First-principles data

Within HSE06@PBE, the (100) surface of CaLaAlO4 [I4mm] (5.6 Å film) is found to have a theoretical E_gap of 3.41 eV. O5TaV [P21/m, No. 11] was studied in PBE+U, where its theoretical E_gap equals 1.78 eV. MgNaO4V [Cmcm, No. 63] was studied in PBE0, where its theoretical E_gap equals 5.81 eV. Within LDA, BN [F-43m] is found to have a theoretical E_gap of 4.33 eV. Experimentally, it has a band gap of 6.0 eV (cubic). Within HSE06@PBE, BrIn2P [Pmn21, No. 31] (remark: doubtful: the k-points may have missed a band edge, or a crossing of bands) is found to have a theoretical E_gap of 0.71 eV. Within HSEsol, a (100)-oriented surface of As3Ga2In [Imm2, No. 44] (t_film = 4.1 Å) is found to have a theoretical E_gap of 2.18 eV. Within PBEsol, PbSeSnTe [R3m, No. 160] (remark: doubtful: the gap is so narrow that the bands may be crossed or inverted) is found to have a theoretical E_gap of 0.11 eV. Within HSE06@PBE, ZnSiN2 (zinc silicon nitride) [P3m1, No. 156] is found to have a theoretical E_gap of 2.09 eV. AlN [P-6m2] was studied in HSE06@PBE, where its theoretical E_gap equals 3.00 eV. When AlN (wurtzite, P63mc) is measured, the band gap is 6.02 eV (298 K). Al4P3Sb [P-43m, No. 215] was studied in r2SCAN, where its theoretical E_gap equals 0.86 eV. Within HSE06+D3(BJ)-ATM, Sc2InN3 [P-3m1] is found to have a theoretical E_gap of 2.15 eV. pyrite-type zinc disulfide was studied in HSE06@PBE, where its theoretical E_gap equals 2.47 eV. Measurements on it find a band gap of 2.7 eV. The (100) surface of HgTeWO6 [P-421m] (10.6 Å film) was studied in PBE, where its theoretical E_gap equals 2.39 eV. A (100)-oriented surface of Cd4S2Se3Zn [Imm2, No. 44] (t_film = 8.3 Å) was studied in optB88-vdW, where its theoretical E_gap equals 1.65 eV. A (11-20)-oriented surface of MgSe2Zn [R3m, No. 160] (t_film = 8.2 Å) was studied in HSE06, where its theoretical E_gap equals 3.32 eV. Within optB86b-vdW, tetragonal bismuth oxybromide is found to have a theoretical E_gap of 2.16 eV. In experiments on it, the band gap is 2.75 eV (indirect).